Simulation summary

* CdMnSSe in R3m, (11-20) surface plane, 5.7 Å thick: DFT-LDA (remark: not the ground state) work function 4.54 eV
* rhombohedral Br$_{3}$Cr, 2D form, 2 ML: rev-vdW-DF2 largest spin moment on one atom 2.905 μB